With HSE06, we obtain for Li5AuAs2 (Pmma) a theoretical VBM–CBM gap of 0.17 eV.